compound & space group & system & measured & theory & remark & result \\
\hline
β-Si3N4 & P63/m, #176 & Ge-on-N substitution, charge +2, spin 1/2, on the N site with 3 Si at a mean 1.73 Å, about C1 symmetry, nucleus: Si with 3 N at 1.70 to 1.71 Å and 1 Ge at 2.23 Å, 2.23 Å from the atom with the most spin & - & HSE06 hybrid DFT & this charge is never the stable one; the isotropic part lacks core polarization & ²⁹Si principal hyperfine coupling constant (smallest in magnitude) -8.90 MHz; intermediate-magnitude principal value of the ²⁹Si hyperfine tensor -9.46 MHz; largest-magnitude principal value of the ²⁹Si hyperfine tensor -22.4 MHz \\
single Co adatom on Cu(100) with Ni in a quarter of its top layer & - & - & - & r2SCAN+rVV10 & the added element's arrangement is assumed & d_min(adatom–Ni) at the lowest-energy adsorption site 2.29 angstrom; adatom height at the lowest-energy site, relative to the outermost atom of the clean surface 1.53 angstrom; Bader charge at the most stable site 0.17 e; abs(ms) of the adatom from Hirshfeld partitioning, lowest-energy adsorption site 2.17 μB \\
iron atom replacing platinum in a free-standing 1T-PtSe2 monolayer & - & - & - & r2SCAN+rVV10 & such values missed their lab check & charge-state transition level (+/0) referenced to the VBM -0.10 eV; charge-state transition level (+/0) under the CBM 1.67 eV; CTL (+1/0) w.r.t. vacuum -6.05 eV; charge-state transition level (0/−) referenced to the VBM 1.26 eV; charge-state transition level (0/−) under the CBM 0.32 eV; CTL (0/-1) w.r.t. vacuum -4.69 eV \\
amorphous Al2O3 with 7.2 OH per nm² & - & reaction Ru(tmm)(CO)3 → Ru(tmm)(CO)2* + CO (Ru(tmm)(CO)3 = tricarbonyl(trimethylenemethane)ruthenium) at a full inhibitor layer of ethanol (bound by EtOH + OH* → C2H5O* + H2O; 5.4 per nm²), 1.11 nm² cell, gas at 10 Pa & - & transition-state theory on ωB97M-V//r2SCAN+rVV10 & not checked against measurements; from a constrained structure, not a true saddle; one patch of a glass that a learned potential made; the slab has a lower form; with estimated vibrations & log10(k/s⁻¹) from the adsorbed state at 250 °C -30.3 \\
Si2N2O & Cmc21, #36 & H interstitial defect adjacent to antisite O on the N sublattice, charge -1, spin 1/2, about C1 symmetry, nucleus: N with 3 Si at 1.69 to 1.82 Å, 1.82 Å from the atom with the most spin & - & r2SCAN on HSE06 geometries & this charge is never the stable one; in a test radical the isotropic part was over 25% off the all-electron value & ¹⁴N isotropic hyperfine coupling constant 56.0 MHz; ¹⁴N anisotropic hyperfine constant b (A∥ = a + 2b) 4.39 MHz \\
hydroxylated (001) surface of monoclinic HfO2 with 7.6 bridging OH groups per nm² & - & N atom (in C6H18HfN3; bonded to 2 C and Hf; one of 2 alike) of the adsorbed product of the step O-H* + Hf(NMe2)4 → O-Hf(NMe2)3* + HNMe2, surface coverage 0.95 nm⁻² & - & r2SCAN ΔSCF on r2SCAN+rVV10 geometries & not checked against measurements; the product may have lower forms & N 1s XPS chemical shift vs. N bonded to 2 C and one Hf in gaseous tetrakis(dimethylamido)hafnium -0.53 eV; initial-state contribution to ΔCEBE(N 1s) w.r.t. N bonded to 2 C and Hf in an isolated Hf(NMe2)4 molecule 0.34 eV; electronic relaxation contribution to the nitrogen 1s core-electron binding energy shift relative to N bound to 2 C and Hf in gas-phase Hf[N(CH3)2]4 -0.87 eV \\
NbSi2 & P6422 & (11-21) surface, outer planes as cut: NbSi2/Si/NbSi/Si at depths of 0.0/0.3/0.4/1.8 Å & NbSi2 (P6222): work function 4.34 eV & optB88-vdW//rev-vdW-DF2 & not checked against measurements & electron work function 4.5 eV \\
SiO2 on InGaZnO4 (both amorphous, model 2) & - & added N atom (bonded to 1 H at 1.01 Å and 2 Si at 1.69 to 1.70 Å; 5.9 Å into the amorphous SiO2 from the interface) at an O vacancy with added NH (charge 0; 6.3 Å into the amorphous SiO2 from the interface) in a stack & - & r2SCAN ΔSCF on HSE06 geometries & atoms' shifts narrowly missed their lab check; one small model of the interface & N 1s photoelectron binding energy Eb (from the a-InGaZnO4 valence-band top, scale anchored to one experimental line) 396.46 eV \\